We ran r2SCAN meta-GGA on an O atom (bonded to 1 In and 3 Zn; 3.03 Å from the defect) at an O vacancy holding two H (charge 0; as two H on metals; the missing O was bonded to 2 In and 1 Ga; nearest metals In at 1.8 Å, Ga at 1.8 Å, In at 2.3 Å, Ga at 3.1 Å and Ga at 3.2 Å) in amorphous In-Ga-Zn oxide (In:Ga:Zn = 1:3:2) (remark: such values missed their lab check; a learned potential made the glass) and found that its ¹⁷O quadrupole coupling constant (C_Q) is -2.80 MHz and its electric field gradient asymmetry parameter is 0.25.
We ran HSE06 on r2SCAN geometries on an O atom (bonded to 1 In and 2 Ga at 1.88 to 2.08 Å) in amorphous oxide with a metal composition of In:Ga:Zn = 2:2:1 (undefected host, quenched structure no. 7) (remark: such values missed their lab check; a learned potential made the glass) and found that its ¹⁷O quadrupole coupling constant (C_Q) is 3.57 MHz.
When an O atom (bonded to 3 In and 1 Zn at 2.04 to 2.20 Å) in amorphous oxide with a metal composition of In:Ga:Zn = 4:2:3 (undefected host, quenched structure no. 1) is calculated with LAK on r2SCAN geometries (remark: such values missed their lab check; a learned potential made the glass; the sign means little, as η is near 1), the ¹⁷O quadrupole coupling constant (C_Q) is 2.15 MHz.
We ran LAK on r2SCAN geometries on an O atom (bonded to 2 In, 1 Ga and 1 Zn; 3.01 Å from the defect) at interstitial H (charge -1; as a hydroxyl; nearest metals In at 2.6 Å, In at 2.7 Å, In at 2.7 Å, Zn at 2.8 Å and Ga at 2.9 Å) in amorphous In-Ga-Zn oxide (In:Ga:Zn = 5:1:6) (remark: such values missed their lab check; a learned potential made the glass; metals trap two of the electrons, and in HSE06 such forms are almost never as stable as charge +1; includes a lasting rearrangement of the glass) and found that its ¹⁷O quadrupole coupling constant (C_Q) is 2.85 MHz.
When an O atom (bonded to 2 Ga; 2.92 Å from the defect) at an O vacancy holding one H (charge +1; as H on metal; the missing O was bonded to 3 Ga; nearest metals Ga at 1.9 Å, Ga at 2.2 Å, Ga at 2.3 Å, Ga at 3.3 Å and Ga at 3.7 Å) in amorphous Ga2O3 (a-Ga2O3) is calculated with LAK on r2SCAN geometries (remark: such values missed their lab check; a learned potential made the glass), the ¹⁷O quadrupole coupling constant (C_Q) is -5.12 MHz.
When an O atom (bonded to 1 In and 2 Zn; 3.09 Å from the defect) at an O vacancy holding one H (charge -1; as H on metal; the missing O was bonded to 2 Ga and 1 Zn; nearest metals Ga at 1.8 Å, Zn at 2.0 Å, Ga at 2.8 Å, Zn at 3.1 Å and Zn at 3.6 Å) in amorphous InGaZnO4 with a low mass density of 5.24 g cm⁻³ is calculated with LAK on r2SCAN geometries (remark: such values missed their lab check; a learned potential made the glass; it may ionize in a larger cell; metals trap two of the electrons, and in HSE06 such forms are almost never as stable as charge +1), the ¹⁷O quadrupole coupling constant (C_Q) is 3.52 MHz.
We ran LAK on r2SCAN geometries on an O atom (bonded to 2 In, 1 Ga and 1 Zn; 3.39 Å from the defect) at interstitial H (charge +1; as a hydroxyl; nearest metals Zn at 2.5 Å, In at 2.5 Å, In at 2.6 Å, Ga at 2.7 Å and In at 3.1 Å) in amorphous oxide with a metal composition of In:Ga:Zn = 2:1:1 (remark: such values missed their lab check; a learned potential made the glass) and found that its ¹⁷O quadrupole coupling constant (C_Q) is 3.04 MHz.
We ran HSE06 on r2SCAN geometries on an O atom (bonded to 2 In and 2 Zn; 3.42 Å from the defect) at an O vacancy (charge 0; the missing O was bonded to 2 In, 1 Ga and 1 Zn; nearest metals In at 1.6 Å, In at 2.0 Å, Zn at 2.5 Å, Ga at 2.8 Å and Zn at 3.6 Å) in amorphous oxide with a metal composition of In:Ga:Zn = 5:1:3 (remark: such values missed their lab check; a learned potential made the glass) and found that its ¹⁷O quadrupole coupling constant (C_Q) is -2.05 MHz.
We ran HSE06 on r2SCAN geometries on an O atom (bonded to 2 Ga and 1 Zn; 3.62 Å from the defect) at interstitial H (charge -1; as a hydroxyl; nearest metals Zn at 2.3 Å, Ga at 2.5 Å, Ga at 2.5 Å, Zn at 2.6 Å and Zn at 2.8 Å) in amorphous oxide with a metal composition of In:Ga:Zn = 2:1:2 (remark: such values missed their lab check; a learned potential made the glass; metals trap two of the electrons, and in HSE06 such forms are almost never as stable as charge +1) and found that its ¹⁷O quadrupole coupling constant (C_Q) is 5.64 MHz.
We ran LAK on r2SCAN geometries on an O atom (bonded to 3 In and 2 Zn; to 3 In and 1 Zn without the defect; 3.13 Å from the defect) at an O vacancy (charge +2; the missing O was bonded to 2 In and 2 Zn; nearest metals In at 2.1 Å, Zn at 2.6 Å, Zn at 2.6 Å, In at 2.7 Å and Zn at 3.2 Å) in a-InZnO (In:Zn = 1:3) (remark: such values missed their lab check; a learned potential made the glass; includes a lasting rearrangement of the glass; the sign means little, as η is near 1) and found that its ¹⁷O quadrupole coupling constant (C_Q) is -3.03 MHz.
We ran LAK on r2SCAN geometries on an O atom (bonded to 3 In and 1 Zn; 2.77 Å from the defect) at an O vacancy (charge +2; the missing O was bonded to 3 In and 1 Ga; nearest metals In at 2.1 Å, In at 2.5 Å, In at 2.5 Å, Ga at 2.8 Å and Ga at 3.7 Å) in amorphous oxide with a metal composition of In:Ga:Zn = 3:2:1 (remark: such values missed their lab check; a learned potential made the glass) and found that its ¹⁷O quadrupole coupling constant (C_Q) is 2.46 MHz.
We ran HSE06 on r2SCAN geometries on an O atom (bonded to 2 Ga and 1 Zn; 3.25 Å from the defect) at interstitial H (charge +1; as a hydroxyl; nearest metals Ga at 2.4 Å, Ga at 2.5 Å, Ga at 2.5 Å, Zn at 2.6 Å and Zn at 2.7 Å) in amorphous Ga-Zn oxide (Ga:Zn = 1:1) (remark: such values missed their lab check; a learned potential made the glass) and found that its ¹⁷O quadrupole coupling constant (C_Q) is 6.55 MHz.
When an O atom (bonded to 3 In and 1 Zn; 3.30 Å from the defect) at an O vacancy holding two H (charge +2; as one H on metal and a hydroxyl; the missing O was bonded to 2 In and 2 Zn; nearest metals Zn at 1.9 Å, In at 2.0 Å, In at 2.3 Å, Zn at 3.0 Å and Zn at 3.5 Å) in amorphous In-Zn oxide (In:Zn = 1:2) is calculated with HSE06 on r2SCAN geometries (remark: such values missed their lab check; a learned potential made the glass), the ¹⁷O quadrupole coupling constant (C_Q) is 2.59 MHz.
We ran HSE06 on r2SCAN geometries on an O atom (bonded to 3 In; to 4 In without the defect; 3.07 Å from the defect) at an O vacancy holding one H (charge -1; as H on metal; the missing O was bonded to 3 In; nearest metals In at 2.1 Å, In at 2.4 Å, In at 2.5 Å, In at 3.2 Å and In at 3.6 Å) in amorphous In2O3 (a-In2O3) (remark: such values missed their lab check; a learned potential made the glass; it may ionize in a larger cell; metals trap two of the electrons, and in HSE06 such forms are almost never as stable as charge +1; includes a lasting rearrangement of the glass) and found that its ¹⁷O quadrupole coupling constant (C_Q) is 5.80 MHz.
When an O atom (bonded to 1 In and 2 Ga; 2.53 Å from the defect) at an O vacancy holding two H (charge 0; as two H on metals; the missing O was bonded to 3 Ga; nearest metals Ga at 2.0 Å, Ga at 2.0 Å, Ga at 2.5 Å, Ga at 3.2 Å and Ga at 3.6 Å) in a-InGaO (In:Ga = 1:5) is calculated with r2SCAN meta-GGA (remark: such values missed their lab check; a learned potential made the glass), the ¹⁷O quadrupole coupling constant (C_Q) is 6.03 MHz and the electric field gradient asymmetry parameter is 0.58.
When an O atom (bonded to 1 In and 3 Zn at 1.91 to 2.17 Å) in amorphous oxide with a metal composition of In:Ga:Zn = 1:1:4 (undefected host, quenched structure no. 2) is calculated with HSE06 on r2SCAN geometries (remark: such values missed their lab check; a learned potential made the glass), the ¹⁷O quadrupole coupling constant (C_Q) is -1.39 MHz.
When an O atom (bonded to 4 In; 2.67 Å from the defect) at an O vacancy holding one H (charge +1; as H on metal; the missing O was bonded to 3 In and 1 Zn; nearest metals In at 2.0 Å, Zn at 2.5 Å, In at 2.6 Å, In at 2.8 Å and In at 3.0 Å) in a-InZnO (In:Zn = 5:1) is calculated with HSE06 on r2SCAN geometries (remark: such values missed their lab check; a learned potential made the glass), the ¹⁷O quadrupole coupling constant (C_Q) is -2.55 MHz.